First-principles data

* FeSeS [P2/m]: r²SCAN electron mass (at 5° from [101]) 1.5 m_e, electron mass (along b) 2.7 m_e, electron mass (at 16° from [10−1]) 5.5 m_e